DFT results

Sc₅RhAu₄ (110) surface (space group P4/mmm, tetragonal), 9.4 Å thick; HSE12s; computed VBM–CBM gap 0.00 eV